gaseous BH2(NEtMe), name: (ethylmethylamino)borane | binary-encounter-Bethe (BEB) theory on G0W0 levels//ωB97X-D3(BJ) (remark: this method missed its lab check) | peak total electron-impact ionisation cross-section: 13.7 Å²
Be/Ti co-doped rocksalt GaN with 8.33% Be and 8.33% Ti on the cation sites, stress-free, one quasi-random Ga40Be4Ti4N48 cell | PBEsol (remark: the same calculation in r2SCAN+rVV10 missed its lab check) | ΔE relative to wurtzite: 709.2 meV per formula unit
amorphous SrTiO3, reaction Sr-O + H2 → Sr-H + H-O of one molecule with one Sr-O bond, at one 2.36 Å bond picked as typical, with the attacked Sr bonded to 8 O, and the leaving O to 1 Ti and 3 Sr at angles of 102°, 110° and 118° to the bond | r2SCAN on r2SCAN+rVV10 geometries (remark: barely checked against measurements; a learned potential made the glass; other bonds change too; probably about 0.2 eV too low, to judge by coupled cluster on molecules; the search is unsure in glasses with a metal; reducing the cations instead may be far more favourable; the attacked bond doesn't fully break) | transition-state energy relative to the gas-phase molecule and pristine glass: 1.83 eV
ZnO (P63mc) with La on 1.39% of the Zn sites (5.9×10²⁰ cm⁻³), periodic array of neutral dopants, at the undoped r2SCAN lattice, no spin-orbit coupling | LAK on r2SCAN geometries (remark: not checked against measurements) | E<sub>V</sub>(doped) − E<sub>V</sub>(undoped) with the host cores aligned: -0.007 eV | spectral weight P<sub>Km</sub>(k) of the valence band edge state: 95 % | La contribution to the valence band maximum: 0.0 % | shift of the conduction band minimum on doping, referenced to the host atomic cores: 0.033 eV | retained spectral weight at the conduction band minimum (CBM): 97 % | La-projected weight of the conduction-band edge: 0.5 %